Formula; Space group; System; Functional; Remark; Result
bare W(110) surface; -; "HfCl4 adsorbed on a full inhibitor layer of 3-hexyne (bound by hexyne → C6H9* + ½ H2; 3.4 per nm²), less one molecule per cell,, cell footprint 1.48 nm²"; rev-vdW-DF2//r²SCAN+rVV10; not checked against measurements; adsorption energy of the intact molecule, negative when bound -0.53 eV
gas-phase dissociative electron attachment e⁻ + Si(OH)(OMe)2 → Si(OH)(OMe) + OCH3⁻; -; -; ωB97M-V//ωB97X-D3(BJ); not checked against measurements; 0 K thermochemical limit for the reaction 1.15 eV
bare TiN(100); -; "bis(tert-butylimido)bis(dimethylamido)molybdenum adsorbed on a full inhibitor layer of aniline (bound by aniline → C6H6N* + ½ H2; 4.5 per nm²), less one molecule per cell,, 1.78 nm² cell"; transition-state theory on optB88-vdW//r²SCAN+rVV10; "not checked against measurements; with estimated vibrations"; "lg(k_des/s⁻¹), molecular desorption, T = 150 °C 8.9; lg(k_des/s⁻¹), molecular desorption, T = 250 °C 11.0; lg(k_des/s⁻¹), molecular desorption, T = 350 °C 12.4"
gas-phase dissociative ionization e⁻ + Ge(vinyl)2 → Ge(vinyl) + C2H3⁺ + 2 e⁻; -; -; B2GP-PLYP-D3(BJ)//ωB97X-D3(BJ); not checked against measurements; 0 K thermochemical limit for the reaction 11.85 eV
aqueous-phase conversion of [TiO(OH)4]²⁻ to [Ti(C6H5O7)(OH)3]²⁻ with uptake of one C6H8O7 and release of 2 H2O; -; ligand, in any protonation state: citrate; r²SCAN-D4/SMD//B3LYP-D4 with no outer waters; not checked against measurements, and ωB97M-V/SMD's mean absolute error on binding constants is 8.1 log units; log10 equilibrium constant (25 °C) 31.9
gas-phase reaction SnMe3(SMe) → SnMe3 + SMe; -; -; a collision-limit estimate on ωB97M(2)//PBE0-D3(BJ); not checked against measurements; "log10 k∞ (s⁻¹), upper bound, 200 °C -15.3; log10 k∞ (s⁻¹), upper bound, 300 °C -9.4; log10 k∞ (s⁻¹), upper bound, 400 °C -5.3"
single CH4 molecule on suspended graphene with one H-terminated nanopore (ten atoms of two adjacent rings missing, one H on each of 8 rim atoms); -; -; HSE06-D3(BJ) on r²SCAN+rVV10 geometries; r2SCAN+rVV10 missed its lab check on the few such cases measured; physisorption binding energy Eb (negative for a bound state) -0.151 eV
interfacial Mn in the Mo(110)/Al2O3(0001) coincidence interface (alpha polymorph of Al2O3, Al-terminated); -; solute coverage 1 atom per 0.77 nm², 11:4 coincidence cell, 7.1° rotation, Al2O3 strained 2.4% and -3.9%; DFT (PBEsol); "not checked against measurements; an idealized interface, with no sites tried inside the Al2O3; the cell's two interfaces act on each other across the thin layer"; E_seg,min (from a bulk Mo substitutional site, negative if bound) -0.67 eV
Si3N4 (amorphous, 4.3 NH2 + 4.3 NH per nm²); -; "C atom (in CO; bonded to O, and to N and Si of the surface) of reacted CO (inserted into a surface Si-N bond), areal coverage of 0.86 per square nanometer"; r²SCAN on r²SCAN+rVV10 geometries; "one small patch, and a learned potential made the glass; the surface is metastable, as it has a lower form; other products may be lower"; ground-state Bader charge of C 0.84 e
Au2HfAl; Fm-3m; r2SCAN structure; PBEsol + Boltzmann transport with a constant relaxation time; "the same calculation in r2SCAN missed its lab check on Hall coefficients for a constant mean free path; the lattice has imaginary phonons at 295 K in one or more functionals"; ordinary low-field Hall coefficient RH at 295 K (negative for electrons) -3.72 ×10⁻¹⁰ m³/C
gaseous AlH3(NCMe); -; name: (acetonitrile)trihydridoaluminium; binary-encounter-Bethe (BEB) theory on Hartree-Fock orbitals with an ωB97M-V threshold; not checked against measurements; "peak value of the total electron ionisation cross-section Q_ion 10.5 Å²; electron kinetic energy at the ionisation cross-section peak (E_peak) 65 eV"
pristine Ir(111); -; "surface Ir atom (bonded to 9 Ir, and to B of the adsorbate; 0.1 Å above the adsorbate-free surface's top heavy atom) beside reacted BCl3 (split into BCl2 (on Ir) and Cl (on Ir)), areal coverage of 0.98 per square nanometer"; RPBE ΔSCF on r²SCAN+rVV10 geometries; "its lab check passed, but had no case like this; other products may be lower"; "Ir 4f7/2 core-level binding energy relative to EF (calibrated against one experimental peak) 60.57 eV; Ir 4f7/2 core-level shift with respect to the substrate line -0.24 eV"
gaseous CrO2(OiPr)2; -; -; PBE0-D3(BJ); -; "total dipole moment 3.63 D; HOMO energy level -8.34 eV; calculated ΔE_HOMO-LUMO 5.29 eV; ZPE 536.9 kJ mol⁻¹; standard molar entropy S°_m(298 K) 489 J/(mol K); strongest infrared absorption peak, harmonic wavenumber 994 cm^-1"
TiSi2; Fddd; interstitial N, most stable site, N next to 2 Si and 1 Ti, N taken from NH3 with release of H2; RPBE on rescaled r²SCAN geometries; not checked against measurements; "solution energy without ZPE correction 1.86 eV; energy of solution corrected for zero-point vibrations using r2SCAN frequencies 1.46 eV"
wurtzite beryllium monoxide; P6_3mc, No. 186; Co_Be; HSE06 hybrid DFT; "less sure for a partly filled d or f shell; the host's gap may be too narrow; this method missed its lab check"; "transition level ε(-2/-3) measured from the VBM 9.16 eV; transition level ε(-2/-3) measured down from the CBM 0.41 eV"
Nb2CAs MAX phase; -; at the r2SCAN equilibrium geometry; LAK; -; "Sharvin conductance per unit area through the (0001) plane 0.643 ×10¹⁵ S/m²; Sharvin conductance per unit area through the (10-10) plane 0.550 ×10¹⁵ S/m²; Sharvin conductance per unit area through the (11-20) plane 0.551 ×10¹⁵ S/m²; Sharvin conductance per unit area through the (10-11) plane 0.560 ×10¹⁵ S/m²"
W single atom on pristine 1H-phase MoS2 monolayer, free-standing; -; adsorption geometry, 81-atom sheet under periodic boundary conditions; r²SCAN+rVV10; -; "HOMO energy referenced to vacuum at the atom-bearing face -4.90 eV; absolute LUMO level on the vacuum scale, atom side -4.41 eV"
CH2NC on Si-terminated RhSi(011) in the MnP structure, indexed with b < a < c; -; -; rev-vdW-DF2; -; "minimum bond length from adsorbed-species carbon to surface rhodium 2.03 angstrom; minimum bond length from adsorbed-species carbon to surface silicon 1.95 angstrom; max. C-N bond length (adsorbate) 1.46 angstrom; C–H bond distance in the adsorbate 1.10 angstrom"
anatase TiO2 supercell of 8 formula units with 2 In and 1 W substituting for Ti; -; most stable arrangement identified, P1 cell fully relaxed at 0 GPa, ideal anatase axis convention with a ≤ b; DFT (PBEsol); "the same calculation in r2SCAN+rVV10 missed its lab check; the cell is polar, so this may be a frozen ferroelectric's response"; "ω_soft (E ∥ a) 110 cm^-1; b-axis soft-mode frequency 44 cm^-1; soft-mode frequency (E ∥ c) 330 cm^-1; Δε_soft/ε_ion along a 0.13; Δε_soft/ε_ion along b 0.33; soft-mode fraction of the ionic dielectric tensor component ε_ion,cc 0.11"
H atom transfer from adsorbed CH3C(CH)CH2 to the Al-terminated RuAl(100) surface, leaving CH3C(C)CH2*; -; -; RPBE//rev-vdW-DF2; -; ETS − EIS, with the adsorbed reactant as initial state 1.28 eV
bare wurtzite ZnO(10-10); -; ordered monolayer of the phosphonic acid C12H27O3P (R-PO(OH)2 → RPO3H* + H*, R = dodecyl, H* on a surface anion); rev-vdW-DF2; "this kind of calculation missed its lab check; at one density or more, a proton has passed between the heads, so the equation gives their average form; at one density or more, protons moved, so the layer isn't quite the equation's product"; packing density with the lowest energy per molecule among 2.39, 2.98 and 3.98 2.39 molecules/nm²
surface step CH2C(CH2)CCH(ads) → CH2C(CH)CCH(ads) + H(ads) on CsCl-structured RuSi(110) with mixed Ru/Si termination; -; -; rev-vdW-DF2; not checked against measurements; surface reaction energy ΔE, each adsorbate in its own cell 0.30 eV
gaseous PFBr; -; name: bromofluorophosphorus; binary-encounter-Bethe (BEB) theory on Hartree-Fock orbitals with an ωB97M-V threshold; not checked against measurements; "peak value of the total electron ionisation cross-section Q_ion 7.78 Å²; electron kinetic energy at the ionisation cross-section peak (E_peak) 70 eV"
monoclinic ordered Sc0.125Al0.875N; Cm, No. 8; Si_i, alloy with an ordered atomic arrangement; G0W0 from r²SCAN + r²SCAN relaxation energies; "a lower state may be missing; the guest may have taken a host atom's site; an unsure finite-size correction; the host's gap may be too narrow; not converged with the cell's size; not checked against measurements"; "transition level ε(+4/+3) measured from the VBM 2.61 eV; transition level ε(+3/+2) measured from the VBM 2.76 eV"
gaseous Ga(NMe2)2; -; name: bis(dimethylamido)gallium; ωB97M-V without VV10//ωB97X-D3(BJ); -; total dipole moment 0.19 D
underdense amorphous InGaZnO4 of density 5.24 g/cm³; -; "H atom (neighbours In at 1.80 Å (which has 5 O); nearest O at 2.61 and 2.66 Å) at interstitial H (charge -1; as H on metal; nearest metals In at 1.8 Å, Zn at 2.7 Å, Zn at 2.7 Å, Ga at 2.9 Å and Ga at 3.3 Å)"; LAK on r²SCAN geometries; "such values missed their lab check, which had only other elements; a learned potential made the glass; usually not the lowest form at this charge"; "electric quadrupole coupling constant C_Q of the ²H nucleus 0.049 MHz; η (EFG) 0.04"
bare α-Al2O3 (0001) substrate; -; N atom (bonded to 2 C and Zr) of intact adsorbed Zr(NMe2)4, areal coverage of 0.73 per square nanometer; r²SCAN+rVV10; -; "internuclear distance of the nitrogen-carbon bond 1.45 angstrom; internuclear distance of the nitrogen-zirconium bond 2.11 angstrom; height relative to the topmost heavy atom of the surface before adsorption 3.9 angstrom"
gaseous mmp; -; name: 1-methoxy-2-methyl-2-propoxyl radical; CCSD(T)//ωB97X-D3(BJ); not checked against measurements; "vertical IP 9.33 eV; adiabatic IP (cation undergoes rearrangement) 5.55 eV; E(neutral) − E(anion) with both at the neutral equilibrium geometry 1.86 eV; first VDE of the corresponding monoanion 2.18 eV"
β-phase Ga2O3 (C2/m) at a doping level of 1.6×10²¹ cm⁻³ (Nb substituting for 4.17% of the Ga atoms); -; ordered array of neutral impurities, 6 nearest-neighbor O, pure host's r2SCAN lattice, local symmetry Cs, spin-orbit coupling neglected; LAK on r²SCAN geometries; "not checked against measurements; dopant states pin the Fermi level, so the carrier count is an estimate"; height of the Fermi level above the conduction band bottom 0.592 eV
Ga dangling bond (backed by three N) with added F near the interface of SiO2 on the polar faces of Al0.25Ga0.75N; -; in the Al0.25Ga0.75N layer, 0.6 Å from its metal-polar (0001) boundary with SiO2 (interface 1); HISS; "one site in one model; the site was built around H, so may be tight; a lower structure may be missing; the passivant also bonds to other atoms; not checked against measurements"; "energy required to remove the F atom to a free neutral atom at fixed defect charge 0 5.49 eV; binding energy (BE) relative to gas-phase atomic F (EF − E_VBM = 0 in Al0.25Ga0.75N, positive means bound) 1.91 eV; energy gain on capture of a neutral F atom from vacuum (Fermi level at the centre of the Al0.25Ga0.75N gap, positive if exothermic) 4.21 eV; binding energy relative to an isolated F atom with the Fermi level at the conduction band minimum of Al0.25Ga0.75N (positive = bound) 5.14 eV"
the aqueous half-reaction [RuO4]⁻ + H2O + e⁻ ⇌ [RuO3(OH)2]²⁻; -; -; PBE0-D3(BJ)/SMD//B3LYP-D4 with no outer waters and a literature proton hydration energy; "the same calculation in ωB97M-V/SMD missed its lab check; the method's mean absolute error on like measurements is 0.38 V"; E° vs SHE 0.24 V
gas-phase reaction Cu(tfac) → Cu + tfac; -; tfac: trifluoroacetylacetonato; PBE0-D3(BJ); -; "shortest Cu-O bond length to the leaving ligand in the reactant 1.885 angstrom; d_max(Cu-O) to the leaving ligand in the reactant 1.889 angstrom; total Wiberg-Mayer bond order to the leaving ligand 0.57; atoms-in-molecules (AIM) charge on the leaving ligand in the reactant -0.72 e; ΔE_elec for dissociation into unrelaxed fragments 391 kJ mol⁻¹"